Simulation summary

transition-state theory on ωB97M-V//r2SCAN+rVV10 run on aminated monoclinic HfO2(001), with 3.8 bridging NH2 and 3.8 bridging OH per nm², reaction MoO2Cl2 → MoO2Cl(H)* + Cl* (addition of the surface's O-H to its oxo ligand, with what it took from the surface in brackets, in which further bonds part too), 1.06 nm² cell, gas at 10 Pa (remark: r2SCAN+rVV10 missed its lab check on sticking probabilities; a lower path may exist; other bonds change too; the product can fall back, so it assumes a further step that takes 1 s; the saddle may be that of another motion; the slab has a lower form; with estimated vibrations) finished: lg(r_net / s⁻¹) per site, competing pathways excluded, T = 150 °C = -2.8, lg(r_net / s⁻¹) per site, competing pathways excluded, T = 250 °C = -1.2, lg(r_net / s⁻¹) per site, competing pathways excluded, T = 350 °C = -1.0, lg(r_net / s⁻¹) per site, competing pathways excluded, T = 450 °C = -1.5
transition-state theory on rev-vdW-DF2//r2SCAN+rVV10 run on bare W(110), reaction HfCl4 → HfCl3* + Cl* at a full inhibitor layer of pinacolborane (bound by HBpin → BC6H12O2* + ½ H2; 2.7 per nm²), 1.48 nm² cell, gas at 10 Pa (remark: not checked against measurements; from a constrained structure, not a true saddle; the inhibitors move aside, over an unknown barrier; the product can fall back, so it assumes a further step that takes 1 s; the top may be a constrained point on the way into the layer; with estimated vibrations) finished: lg(r_net / s⁻¹) per site, competing pathways excluded, T = 150 °C = -11.6, lg(r_net / s⁻¹) per site, competing pathways excluded, T = 250 °C = -12.0, lg(r_net / s⁻¹) per site, competing pathways excluded, T = 350 °C = -12.3
transition-state theory on r2SCAN+rVV10 run on bare TiN(100), reaction [C6H5N]H* + ZnEt2 → [C6H5N]ZnEt* + C2H6 (ZnEt2 = diethylzinc) at a full inhibitor layer of aniline (bound by aniline → C6H6N* + ½ H2; 4.5 per nm²), less one molecule per cell,, 1.78 nm² cell, gas at 10 Pa (remark: not checked against measurements; its electronic state is in doubt; with estimated vibrations) finished: lg(r_net / s⁻¹) per site, competing pathways excluded, T = 150 °C = -7.6, lg(r_net / s⁻¹) per site, competing pathways excluded, T = 250 °C = -6.1, lg(r_net / s⁻¹) per site, competing pathways excluded, T = 350 °C = -5.0
transition-state theory on r2SCAN+rVV10 run on a-Al2O3 (7.2 OH nm⁻²) holding the O-Ru(C5H5)* left by the reaction of bis(cyclopentadienyl)ruthenium with O-H*, which releases cyclopentadiene, reaction Ru(C5H5)* + H2 → RuH* + CpH, 1.11 nm² cell, gas at 10 Pa (remark: not checked against measurements; a bond of the adsorbed molecule is much longer than in the gas; a lower path may exist; one patch of a glass that a learned potential made; the product can fall back, so it assumes a further step that takes 1 s; the slab has a lower form; with estimated vibrations) finished: lg(r_net / s⁻¹) per site, competing pathways excluded, T = 150 °C = -15.1, lg(r_net / s⁻¹) per site, competing pathways excluded, T = 250 °C = -14.4, lg(r_net / s⁻¹) per site, competing pathways excluded, T = 350 °C = -14.0, lg(r_net / s⁻¹) per site, competing pathways excluded, T = 450 °C = -13.7
transition-state theory on optB88-vdW//r2SCAN+rVV10 run on clean (0001) facet of Ru, reaction C4H7O2* + H2 → nPrCOOH + H* at a full inhibitor layer of butanoic acid (bound by nPrCOOH → C4H7O2* + ½ H2; 6.3 per nm²), 1.57 nm² cell, gas at 10 Pa (remark: r2SCAN+rVV10 missed its lab check on layers' densities and losses) finished: lg(r_net / s⁻¹) per site, competing pathways excluded, T = 150 °C = -9.6, lg(r_net / s⁻¹) per site, competing pathways excluded, T = 250 °C = -5.8, lg(r_net / s⁻¹) per site, competing pathways excluded, T = 350 °C = -3.4, lg(r_net / s⁻¹) per site, competing pathways excluded, T = 450 °C = -2.2
transition-state theory on optB88-vdW//r2SCAN+rVV10 run on amorphous Si3N4 with 4.3 NH2 and 4.3 NH per nm², carrying the product of N-H* + Ru(dmpd)2 → N-Ru(dmpd)* + Hdmpd, reaction Ru(dmpd)* + H2 → RuH* + Hdmpd, 1.16 nm² cell, gas at 10 Pa (remark: not checked against measurements; a spin crossing wasn't calculated; its edge-sharing tetrahedra may be unusually reactive; one patch of a glass that a learned potential made; the precursor's own reaction is doubtful; the product can fall back, so it assumes a further step that takes 1 s; the saddle covers only part of the step; the slab has a lower form) finished: lg(r_net / s⁻¹) per site, competing pathways excluded, T = 150 °C = -15.2, lg(r_net / s⁻¹) per site, competing pathways excluded, T = 250 °C = -14.2, lg(r_net / s⁻¹) per site, competing pathways excluded, T = 350 °C = -12.8, lg(r_net / s⁻¹) per site, competing pathways excluded, T = 450 °C = -9.8
transition-state theory on r2SCAN+rVV10 run on hydroxylated α-cristobalite SiO2(101) (4.9 single silanols/nm²), reaction O-H* + MoCl5 → O-MoCl4* + HCl, 1.63 nm² cell, gas at 10 Pa (remark: this method missed its lab check on sticking probabilities; a lower path may exist; a proton moves first, over the path's highest saddle; includes a surface proton's move) finished: lg(r_net / s⁻¹) per site, competing pathways excluded, T = 150 °C = 3.2, lg(r_net / s⁻¹) per site, competing pathways excluded, T = 250 °C = 2.2, lg(r_net / s⁻¹) per site, competing pathways excluded, T = 350 °C = 1.5, lg(r_net / s⁻¹) per site, competing pathways excluded, T = 450 °C = 1.0
transition-state theory on optB88-vdW//r2SCAN+rVV10 run on bare Cu(111), reaction Ru(acac)3 → C15H20O6Ru* + H* (by C-H scission; Ru(acac)3 = tris(acetylacetonato)ruthenium), 1.48 nm² cell, gas at 10 Pa (remark: r2SCAN+rVV10 missed its lab check on sticking probabilities; a lower, reacted state exists; assumes that the H is carried off; with estimated vibrations) finished: lg(r_net / s⁻¹) per site, competing pathways excluded, T = 150 °C = -5.9, lg(r_net / s⁻¹) per site, competing pathways excluded, T = 250 °C = -5.7, lg(r_net / s⁻¹) per site, competing pathways excluded, T = 350 °C = -5.5, lg(r_net / s⁻¹) per site, competing pathways excluded, T = 450 °C = -5.3
transition-state theory on rev-vdW-DF2//r2SCAN+rVV10 run on clean (0001) facet of Co, reaction [C4H7O]* + MoCl5 → Cl* + [C4H7O]MoCl4* at a full inhibitor layer of butanal (bound by butanal → C4H7O* + ½ H2; 6.1 per nm²), 1.47 nm² cell, gas at 10 Pa (remark: not checked against measurements; a structure isn't fully relaxed; an upper limit; from a constrained structure, not a true saddle; the adsorbed precursor is ionized, so this holds only at about one per cell; the final products' energy is unknown; the top may be a constrained point on the way into the layer; the true top may be higher; with estimated vibrations) finished: lg(r_net / s⁻¹) per site, competing pathways excluded, T = 250 °C = -29.7, lg(r_net / s⁻¹) per site, competing pathways excluded, T = 400 °C = -23.3, lg(r_net / s⁻¹) per site, competing pathways excluded, T = 550 °C = -19.2